Calculated properties

Crystal, Space group, Theory, Shortest Co nearest-neighbor distance [Å]
monoclinic CoFe, "P2_1/m, No. 11", PBEsol, 2.402
monoclinic Co3Li4MnO8, "P2/m, No. 10", PBE, 1.939